First-principles data

Crystal  System  Functional  Remark  Result
a-La$_2$O$_3$/a-SiO$_2$ interface with a nearby oxygen vacancy  2.4 Å from interface 1 on the amorphous La$_2$O$_3$ side  HISS  one site in one model; the glass itself may hold the carrier; the same calculation in HSE06 missed its lab check  transition level above valence band of amorphous La2O3 (+1/0) 4.38 eV; transition level above valence band of amorphous La2O3 (0/-1) 4.86 eV
an O vacancy near the interface of amorphous La2O3 on amorphous HfO2  2.3 Å into the amorphous La2O3 from interface 1, at a site bonded to 4 La  TASK  one site in one model; includes a wider rearrangement of the stack; a lower structure may be missing; the same calculation in HSE06 missed its lab check  transition level above valence band of amorphous La2O3 (+2/0) 3.40 eV